DFT results

triclinic Ti2CN in P-1, O_{C} (site 1 of 2), 1 out of 6 / MACE-MPA-0 (machine-learned potential) / ΔE_sub: -3.80 eV
monoclinic CsRbIn2As2O in Cm / r2SCAN / polycrystalline shear modulus in the Voigt-Reuss-Hill approximation: 17.43 GPa / polycrystalline Young's modulus (Hill): 43.15 GPa / enthalpy of mixing ΔH_mix from the C2/m end members Cs2In2As2O and Rb2In2As2O: 2.821 meV/atom / Poisson's ratio (Voigt–Reuss–Hill average): 0.238 / longitudinal sound velocity vl (polycrystalline): 3.184 km/s / aggregate shear-wave velocity VS: 1.867 km/s
TiAu4 in C2/m, Bi substituting for Ti, 1 in 6 / LDA / mean density of states in a window of roughly ±0.4 eV centred on EF: 0.580 states/eV per atom
tetragonal HfTi2C3 in I4/mmm, (100) surface plane, 9.4 Å thick film / r²SCAN+SOC / mean density of states in a window of roughly ±0.2 eV centred on EF: 0.295 states/eV per atom
BaSiSe3 in C2/m, (001) surface, 21.3 Å film / vdW-DF3-opt1 / ionization energy: 5.11 eV
SbTeSe in C2/m, C substituting for Sb, 1 in 12 / MACE-MPA-0 (machine-learned potential) / ΔE_sub: 3.40 eV
monoclinic Cr8C7P in C2 / r2SCAN / theoretical density: 6.460 g/cm3 / nearest-neighbor distance averaged over all atoms: 1.995 Å / lattice parameter a: 7.490 Å / b-axis lattice constant: 7.203 Å / c: 5.418 Å / lattice angle β of the conventional cell: 111.0 deg
Zr3IrN in Cmcm, Sn substituting for Zr (15-fold site), 1 in 18 / SG4 / mean density of states in a window of roughly ±0.4 eV centred on EF: 0.618 states/eV per atom